Calculated properties

transition-state theory on optB88-vdW//r2SCAN+rVV10 gives MoCl5 adsorbed on a full inhibitor layer of pinacolborane (bound by HBpin + H* → BC6H12O2* + H2; 1.7 per nm²) on amorphous Si3N4 with surface densities of 4.3 NH2 and 4.3 NH per nm² (1.16 nm² cell) (remark: not checked against measurements; one patch of a glass that a learned potential made; the slab has a lower form; with estimated vibrations) an Arrhenius E_des for intact molecular desorption at 400 °C of 0.95 eV, a common logarithm of k_des in s⁻¹ for the molecularly adsorbed species leaving intact at 250 °C of 7.3, a common logarithm of k_des in s⁻¹ for the molecularly adsorbed species leaving intact at 400 °C of 9.4 and a common logarithm of k_des in s⁻¹ for the molecularly adsorbed species leaving intact at 550 °C of 10.7. transition-state theory on rev-vdW-DF2//r2SCAN+rVV10 gives bis(acetylacetonato)dicarbonylruthenium adsorbed on a full inhibitor layer of aniline (bound by aniline → C6H6N* + ½ H2; 1.9 per nm²) on bare Ru(0001) (1.57 nm² cell) (remark: not checked against measurements; with estimated vibrations) an Arrhenius E_des for intact molecular desorption at 250 °C of 2.06 eV, a common logarithm of k_des in s⁻¹ for the molecularly adsorbed species leaving intact at 150 °C of -4.2, a common logarithm of k_des in s⁻¹ for the molecularly adsorbed species leaving intact at 250 °C of 0.6 and a common logarithm of k_des in s⁻¹ for the molecularly adsorbed species leaving intact at 350 °C of 3.7. transition-state theory on optB88-vdW//r2SCAN+rVV10 predicts that WF6 adsorbed on a full inhibitor layer of aniline (bound by aniline + OH* → C6H6N* + H2O; 4.5 per nm²), less one molecule per cell, on amorphous Al2O3 with 7.2 OH per nm² (1.11 nm² cell) (remark: not checked against measurements; one patch of a glass that a learned potential made; the slab has a lower form; with estimated vibrations) has an Arrhenius E_des for intact molecular desorption at 400 °C of 0.71 eV, a common logarithm of k_des in s⁻¹ for the molecularly adsorbed species leaving intact at 250 °C of 10.9 and a common logarithm of k_des in s⁻¹ for the molecularly adsorbed species leaving intact at 400 °C of 12.4. transition-state theory on optB88-vdW//r2SCAN+rVV10 predicts that bis(tert-butylimido)bis(dimethylamido)molybdenum adsorbed on a full inhibitor layer of acetylacetone (enol) (bound by Hacac → C5H7O2* + ½ H2; 2.7 per nm²) on clean W(110) surface (1.48 nm² cell) (remark: not checked against measurements; with estimated vibrations) has an Arrhenius E_des for intact molecular desorption at 250 °C of 0.96 eV, a common logarithm of k_des in s⁻¹ for the molecularly adsorbed species leaving intact at 150 °C of 8.2, a common logarithm of k_des in s⁻¹ for the molecularly adsorbed species leaving intact at 250 °C of 10.4 and a common logarithm of k_des in s⁻¹ for the molecularly adsorbed species leaving intact at 350 °C of 11.9. transition-state theory on optB88-vdW//r2SCAN+rVV10 predicts that MoO2Cl2 adsorbed on a full inhibitor layer of CF3COOH (bound by CF3COOH → C2O2F3* + ½ H2; 5.6 per nm²), less one molecule per cell, on bare (100) face of TiN (1.78 nm² cell) (remark: not checked against measurements; with estimated vibrations) has an Arrhenius E_des for intact molecular desorption at 400 °C of 1.64 eV, a common logarithm of k_des in s⁻¹ for the molecularly adsorbed species leaving intact at 250 °C of 3.2, a common logarithm of k_des in s⁻¹ for the molecularly adsorbed species leaving intact at 400 °C of 6.8 and a common logarithm of k_des in s⁻¹ for the molecularly adsorbed species leaving intact at 550 °C of 9.0. transition-state theory on HSE06-D3(BJ)//r2SCAN+rVV10 predicts that (cyclopentadienyl)tris(dimethylamido)hafnium adsorbed on a full inhibitor layer of butyl(dimethylamino)dimethylsilane (bound by SiMe2(nBu)(NMe2) + H* → SiC6H15* + C2H7N; 2.1 per nm²), less one molecule per cell, on OH-terminated amorphous SiO2 (4.1 OH nm⁻²) (1.45 nm² cell) (remark: not checked against measurements; one patch of a glass that a learned potential made; the slab has a lower form; with estimated vibrations) has an Arrhenius E_des for intact molecular desorption at 250 °C of 0.99 eV, a common logarithm of k_des in s⁻¹ for the molecularly adsorbed species leaving intact at 150 °C of 7.3, a common logarithm of k_des in s⁻¹ for the molecularly adsorbed species leaving intact at 250 °C of 9.6 and a common logarithm of k_des in s⁻¹ for the molecularly adsorbed species leaving intact at 350 °C of 11.1. transition-state theory on HSE06-D3(BJ)//r2SCAN+rVV10 predicts that tris(dimethylamino)(methyl)silane adsorbed on OH-terminated amorphous HfO2 (6.7 OH nm⁻²) (1.19 nm² cell) (remark: not checked against measurements; one patch of a glass that a learned potential made) has an Arrhenius E_des for intact molecular desorption at 250 °C of 1.23 eV, a common logarithm of k_des in s⁻¹ for the molecularly adsorbed species leaving intact at 150 °C of 5.1, a common logarithm of k_des in s⁻¹ for the molecularly adsorbed species leaving intact at 250 °C of 7.9, a common logarithm of k_des in s⁻¹ for the molecularly adsorbed species leaving intact at 350 °C of 9.8 and a common logarithm of k_des in s⁻¹ for the molecularly adsorbed species leaving intact at 450 °C of 11.2.